DFT results

demicheleite-(I) (BiSI) was studied in rev-vdW-DF2, where its crystal density equals 6.61 g cm⁻³. As measured, it has a density of 6.75 g/cm³ (paraelectric phase I, X-ray density). Ca2C (C2/m) was studied in r²SCAN, where its crystal density equals 1.72 g cm⁻³, its E_coh equals 3.98 eV atom⁻¹ and its density of states at the Fermi energy equals 0.83 per eV per atom. ordered MnSe0.5S0.5 (P63/mmc) was studied in r²SCAN, where its crystal density equals 4.97 g cm⁻³, its ΔE vs. competing phases equals 49 meV per atom and its E_coh equals 3.97 eV atom⁻¹. TaVOs (P-3m1) was studied in r²SCAN, where its crystal density equals 15.57 g cm⁻³, its ΔE vs. competing phases equals 42 meV per atom and its E_coh equals 7.31 eV atom⁻¹. Within r²SCAN, Ba2CuScO4 (P4/mmm) is found to have a crystal density of 5.47 g cm⁻³, a ΔE vs. competing phases of -41 meV per atom and an E_coh of 5.72 eV atom⁻¹. Within GGA-PBEsol, Ni4Be2H (P4/mmm) is found to have a crystal density of 7.37 g cm⁻³ and a density of states at the Fermi energy of 0.37 per eV per atom. Within r²SCAN, LiTa2N3 (Immm) is found to have a crystal density of 11.42 g cm⁻³, a ΔE vs. competing phases of 45 meV per atom, an E_coh of 6.61 eV atom⁻¹ and a density of states at the Fermi energy of 0.26 per eV per atom. Ba2AuN (P-3m1) was studied in r2SCAN+rVV10, where its crystal density equals 7.38 g cm⁻³, its ΔE vs. competing phases equals 37 meV per atom and its E_coh equals 3.95 eV atom⁻¹. Ba5Ga (P4/mmm) was studied in LDA, where its crystal density equals 4.66 g cm⁻³ and its density of states at the Fermi energy equals 1.57 per eV per atom. Na2UTe2O10 (C2/m) was studied in r²SCAN, where its crystal density equals 5.55 g cm⁻³, its ΔE vs. competing phases equals 28 meV per atom and its E_coh equals 4.57 eV atom⁻¹. Within r²SCAN, Ba2Cd3P (R32) is found to have a crystal density of 5.00 g cm⁻³, a ΔE vs. competing phases of 74 meV per atom, an E_coh of 2.37 eV atom⁻¹ and a density of states at the Fermi energy of 0.27 per eV per atom. Within r2SCAN+rVV10, LiAl(CN2)2 (C2/m) is found to have a crystal density of 2.45 g cm⁻³, a ΔE vs. competing phases of 33 meV per atom and an E_coh of 5.66 eV atom⁻¹. Within r2SCAN+U, Li2CrO3 (C2/c) is found to have a crystal density of 3.19 g cm⁻³ and a ΔE vs. competing phases of 3 meV per atom. cubic Y2O3 was studied in r²SCAN, where its crystal density equals 5.02 g cm⁻³, its ΔE vs. competing phases equals -552 meV per atom and its E_coh equals 7.22 eV atom⁻¹. As measured, it has a density of 5.03 g/cm³ (cubic, X-ray density) and a cohesive energy of 7.257 eV per atom (heats of formation). InSbS2 (P1) was studied in r²SCAN, where its crystal density equals 4.65 g cm⁻³ and its E_coh equals 3.03 eV atom⁻¹. CuGaSi2As4 (I-4) was studied in r2SCAN+rVV10, where its crystal density equals 4.87 g cm⁻³, its ΔE vs. competing phases equals -13 meV per atom and its E_coh equals 3.83 eV atom⁻¹.